Calculated properties

## Nb₂RuPt (P4/mmm)
vdW-DF2 results
Fermi-surface average of vF: 3.877 10⁵ m/s

## titanium disulphide (P-3m1)
rev-vdW-DF2 results
near-Fermi-level density of states (DOS, window half-width ≈ 0.2 eV): 0.166 states/eV per atom
Fermi-surface average of vF: 3.048 10⁵ m/s

## KLiTa2O6 (R3), +1% uniaxial strain along [0001]
mBJ results
calculated Eg^dir: 4.156 eV

## ZrSi₃O₈ (P3m1)
MACE-MPA-0+D3(BJ) (machine-learned potential) results
mean atomic volume: 20 Å3/atom

## Bi₃As₅ (R3m), at 1 GPa
PBE+D3 results
remark: doubtful
near-Fermi-level density of states (DOS, window half-width ≈ 0.2 eV): 0.076 states/eV per atom

## ordered Ga₀.₂₅Al₀.₇₅As (Cm)
HSE06@PBE results
calculated bandgap energy: 1.8 eV
measured: Ga0.25Al0.75As (alloy, F-43m): band gap 2.0 eV (300 K, indirect, Schottky barrier photoresponse)

## PbAl₂TiO₆ (R32)
TPSS results
remark: doubtful: it includes the strain energy of another functional's geometry
enthalpy of formation: -2.4 eV per atom

## MgAl (P-6m2)
WC results
enthalpy of formation: 0.0 eV per atom

## tetragonal WO3 (P4/ncc)
PBEsol results
calculated bandgap energy: 0.5 eV
measured: WO3 (P21/c): band gap 2.7 eV (indirect)

## CsCoGeO₄ (Pna2₁)
r2SCAN results
net magnetic moment μ: 0.0 μ_B/atom

## nickelous bromide (R-3m), +1.6% biaxial strain in the (0001) plane
CHGNet 0.3.0+D3(BJ) (machine-learned potential) results
lowest optical phonon frequency at Γ (imaginary shown as negative): 58.05 cm⁻¹

## cubic cadmium monosulfide (F-43m)
LDA results
calculated bandgap energy: 0.8 eV
measured: band gap 2.4 eV (sphalerite)

## MgCd₂S₂Se (P3m1), -1.6% biaxial strain in the (11-20) plane
PBEsol results
unit-cell parameter a: 4.112 Å
cell parameter along the c axis: 9.969 Å
crystallographic density Dx: 4.391 g/cc
average nearest-neighbour interatomic distance: 2.489 Å
shortest Cd–neighbor distance in the first coordination shell: 2.509 Å
largest Cd–ligand distance in the first coordination shell: 2.616 Å

## Si₅C₃ (Pm), at 12 GPa
r2SCAN results
near-Fermi-level density of states (DOS, window half-width ≈ 0.2 eV): 0.214 states/eV per atom

## PdRuSi2 (P21/m)
PET-OMat-S (machine-learned potential) results
enthalpy of formation: -0.6 eV per atom

## wurtzite Si₀.₅Ge₀.₅
SevenNet-l3i5 (machine-learned potential) results
bulk modulus: 72 GPa

## Mg₃ZnCd₂S₃Se₃ (Cm)
r2SCAN results
average electron effective mass: 0.19 m0

## VCo₂Si₆ (P-3m1)
PBEsol results
near-Fermi-level density of states (DOS, window half-width ≈ 0.2 eV): 0.386 states/eV per atom

## zinc blende manganese mononitride, -2% biaxial strain in the (110) plane
PBEsol results
lowest optical phonon frequency at Γ (imaginary shown as negative): 508.3 cm⁻¹

## Sr₂HfRuO₆ (I4/m)
LDA results
mean atomic volume: 12 Å3/atom

## half-Heusler lithium zinc phosphide, +2.25% uniaxial strain along [110], other dimensions held
PBEsol results
directionally averaged hole effective mass (harmonic mean): 0.219 m0
strain energy: 3.183 meV atom⁻¹
stress along the uniaxial loading direction (positive for tension): 3.055 GPa

## CsCl-type MnNi
PBE+rVV10L results
remark: not the ground state
calculated bandgap energy: 0.0 eV
measured: MnNi (L1_0, P4/mmm): band gap 0 eV (a metal, no gap)

## ordered MoS₁.₅Se₀.₅, isolated sheet, -0.5% biaxial strain in its plane
HSE06@PBE results
remark: doubtful
IP: 5.6 eV

## In₄TeSeS₂ (P3m1), +3% biaxial strain in the (0001) plane, other dimensions held
PBE+D3(BJ) results
average nearest-neighbour interatomic distance: 2.681 Å
shortest In–neighbor distance in the first coordination shell: 2.603 Å
largest In–ligand distance in the first coordination shell: 2.830 Å

## Pb₃S₂Te (Cmmm)
r2SCAN+rVV10 results
enthalpy of formation: -0.6 eV per atom

## Li₂CdGe (Fm-3m)
PET-MAD-S 1.6 (machine-learned potential) results
mean atomic volume: 16 Å3/atom

## rock salt tin monocarbide
LDA results
enthalpy of formation: 1.3 eV per atom

## LaPrZn₆Si₄ (P6/mmm), -1.2% biaxial strain in the (0001) plane
PBEsol results
remark: doubtful
near-Fermi-level density of states (DOS, window half-width ≈ 0.4 eV): 0.889 states/eV per atom
strain energy: 1.611 meV atom⁻¹

## ordered SnSe₀.₂Te₀.₈ (C2/m)
PBE results
mean atomic volume: 32 Å3/atom

## Hf₂Au (I4/mmm), +0.75% biaxial strain in the (001) plane
LDA results
calculated bandgap energy: 0.0 eV

## B₃P₂As (I-4m2), +1% uniaxial strain along [100]
MACE-MPA-0+D3(BJ) (machine-learned potential) results
remark: without LO-TO splitting
highest Γ-point phonon frequency: 594 cm⁻¹

## Pb2HfSnO6 (Pmm2), +1.6% uniaxial strain along [100]
HSE06@PBE results
calculated Eg^dir: 3.700 eV